Q: What does r²SCAN give for Ta3AuN (Cmcm)?
A: The free-carrier plasma energy without interband screening is 3.01 eV, the smallest principal Drude plasma energy ħω_p is 2.74 eV, the energy of the lowest-lying plasmon is 17.24 eV, the percentage of solar radiation absorbed by an opaque slab is 44 %, the fraction of daylight transmitted by a 10-nm-thick film is 21 % and the hyperbolic bandwidth is 0.00 eV.

Q: What does r²SCAN give for Y2Al2GeSi (No. 38)?
A: The free-carrier plasma energy without interband screening is 4.22 eV, the smallest principal Drude plasma energy ħω_p is 3.22 eV, the energy of the lowest-lying plasmon is 15.41 eV, the percentage of solar radiation absorbed by an opaque slab is 45 %, the fraction of daylight transmitted by a 10-nm-thick film is 21 % and the hyperbolic bandwidth is 0.00 eV.

Q: What does r²SCAN give for K3BeF5 (No. 140)?
A: The n(K 3p) per atom summed over filled states is 6.0, the barycentre of the filled part of the K 3p band referenced to the valence band edge Ev is -9.98 eV, the n(F 2p) per atom summed over filled states is 5.7 and the barycentre of the filled part of the F 2p band referenced to the valence band edge Ev is -1.64 eV.

Q: What does r²SCAN give for Nb3GaSi (No. 65)?
A: The computed band gap is 0.00 eV.